Calculated properties

Q: What does SG4 give for InGa4P2As3 (Imm2)?
A: The hole mass (harmonic mean over directions) is 0.313 m_e.

Task: estimate the mBEEF result for orthorhombic In2Al2PAs3 (Cmm2) (under biaxial strain of +3% in the (001) plane).
Answer: volume 25.5 Å³/atom

Q: What does HSE06 give for Rb2MoOCl5 (I4mm)?
A: The largest spin moment on one atom is 0.388 μB.

Q: What does r2SCAN give for hexagonal V5Ge3 (P63/mcm) (+2% strain along the [1-100] axis, no transverse cell relaxation) (remark: doubtful)?
A: The density of states within about 0.4 eV of the Fermi level is 0.696 states/eV per atom, the spin polarisation near the Fermi level is 17.04 %, the largest spin moment on one atom is 1.223 μB, the energy relative to the unstrained cell is 4.653 meV/atom and the uniaxial stress, positive in tension is 5.530 GPa.

Task: estimate the HISS result for hexagonal BaCu2Ge (P63/mmc).
Answer: volume 22.4 Å³/atom

Q: What does PBEsol give for tetragonal TiRu4Al3 (P4/mmm)?
A: The volume is 13.4 Å³/atom.

Task: estimate the SCAN result for Mg2Sn4CN (P-3m1).
Answer: density of states within about 0.2 eV of the Fermi level 0.399 states/eV per atom

Task: estimate the HISS result for NaCl-type scandium antimonide.
Answer: computed band gap 0.00 eV

Q: What does PET-OMat-S+D3(BJ) (machine-learned potential) give for cubic NaBaCdSb (F-43m)?
A: The lowest optical phonon at the zone centre (negative if imaginary) is 65.21 cm⁻¹.

Task: estimate the PET-OMat-S (machine-learned potential) result for tetragonal silver zinc tin sulfide (P-42m) (P-42m chemical order, 33% hetero-pairs).
Answer: volume 24.2 Å³/atom

Task: estimate the PBEsol result for orthorhombic V2Rh3 (Immm).
Answer: energy of formation -0.35 eV/atom

Task: estimate the PBEsol result for alpha-UH2O4 (under biaxial strain of +3% in the (100) plane) (remark: doubtful).
Answer: mean electron mass 4.08 m_e